compound	symmetry	system	method	remark	E_surf [J m-2]
Ga2AlP2Sb	P3m1	(11-20) surface, 4.1 Å film	PW91	doubtful: it includes the strain energy of another functional's geometry	0.46